Computed values

DFT-PBE predicts that tetragonal perovskite TiBaO₃ (-1% strain applied along the [100] axis) (remark: doubtful) has a me* of 0.66 m0. As measured, unstrained TiBaO3 (P4mm) has an electron mass of 6.5 m_e.